DFT results

1. monoclinic Sr2Sc3InO8 (Cm, #8), +2.25% biaxial strain in the (100) plane, other dimensions held: GGA-PBEsol calculated smallest valence-to-conduction band gap at the same k-point 3.056 eV
2. monoclinic GaAlNAs (Cc, #9): r²SCAN mean As-site bond distance (CN = 4) 2.418 angstrom
3. cubic Ca3InO (Pm-3m, #221): r²SCAN a-axis lattice constant 4.859 angstrom, ρ 3.635 g/cm^3, mean distance to the closest neighbouring atom 2.631 angstrom, mean interatomic distance between indium and its 12 nearest neighbouring atoms 3.436 angstrom
4. Zr2Pt2AlSb (I-42d), on the lattice of Zr2Ni2AlSb: HSE mean distance to the closest neighbouring atom 2.565 angstrom, mean Pt-site bond distance (CN = 8) 2.600 angstrom